Simulation summary

With r²SCAN, we obtain for Pt2ScSn2V [Pmn2_1, No. 31] an energy above the hull (EAH) of 0.0 meV atom⁻¹, a cohesion energy of 5.26 eV per atom, a volumetric mass density of 9.88 g/cm^3 and a ΔEf with SOC of -0.817 eV per atom.